Crystal; Case; Theory; Remark; Maximum coverage before sites run out or added molecules gain over 1.5 eV less than the first [molecules per nm²]
bare TiN(100); inhibitor layer of 2,2,6,6-tetramethyl-3,5-heptanedione (enol) (bound by Hthd → C11H19O2* + ½ H2), 1.78 nm² cell; r2SCAN+rVV10; this method missed its lab check on layers' densities and losses; 1.7